First-principles data

amorphous In2O3, B on In's site by HSE06 (remark: this method failed its lab check; a learned potential made the glass; the carrier often lies away from the defect) -> standard deviation over sites of the transition level above valence band (+1/0) 0.13 eV
a-Al3NO3, electrons trapped by the film itself by HSE06 (remark: this method failed its lab check in oxides; a learned potential made the glass; often metastable) -> standard deviation over sites of the transition level above valence band (0/-1) 0.33 eV, standard deviation over sites of the transition level above valence band (0/-2) 0.21 eV
amorphous InGaZnO4, Cd on Zn's site by HSE06 (remark: this method failed its lab check; a learned potential made the glass) -> standard deviation over sites of the transition level above valence band (+1/0) 0.20 eV
amorphous MgAl2O4, Sb on Al's site by HSE06 (remark: this method failed its lab check; a learned potential made the glass; often metastable) -> standard deviation over sites of the transition level above valence band (0/-1) 0.43 eV